Computed values

- O₃SnTi (P2₁/m, No. 11): r2SCAN (remark: doubtful) electron band mass 3.44 m₀
- Al₄As₂GaP₃ (R3m, No. 160): MVS electron band mass 0.34 m₀
- CsNaZrF6 (P312): r2SCAN (remark: doubtful) electron band mass 5.51 m₀
- CaF₆Pd (Fm-3m, No. 225): GLLB-SC (remark: doubtful) electron band mass 1.33 m₀
- Ag₂S₂SiTe (Imm2, No. 44): LDA electron band mass 0.12 m₀
- AgC₄K₃N₄ (R3c, No. 161): PBEsol electron band mass 4.77 m₀
- LiBaAs (P63/mmc): rMGGAC (remark: doubtful) electron band mass 0.46 m₀
- F₄In₃K (Pm, No. 6): mBJ electron band mass 0.62 m₀
- S₃SeTe₄W₄ (Cm, No. 8): SOGGA (remark: doubtful) electron band mass 0.56 m₀
- BaHfS3 (R-3c): PBEsol electron band mass 0.30 m₀
- Cs2KH6N3 (Cm): HISS+SOC electron band mass 0.44 m₀
- LiSb3O4Br2 (Amm2): PBEsol+D3 electron band mass 0.56 m₀